Calculated properties

* Pb3Cd2Se5 (C2/m): HSEsol calculated lowest direct band-gap energy E$_{dir}$ 1.596 eV
* trigonal AlB$_2$P$_3$(11$\bar{2}$0) slab (P3m1), 6.8 Å slab: HSEsol calculated lowest direct band-gap energy E$_{dir}$ 1.477 eV
* TiO$_2$(B), (001) surface, 12.4 Å slab: DFT-r2SCAN calculated lowest direct band-gap energy E$_{dir}$ 3.264 eV; vs expt.: bulk TiO2 (anatase, I41/amd): smallest direct gap = 3.5 eV
* monoclinic AgBiO$_2$(010) slab (C2/m), 8.8 Å slab: DFT-HSE06 calculated lowest direct band-gap energy E$_{dir}$ 2.138 eV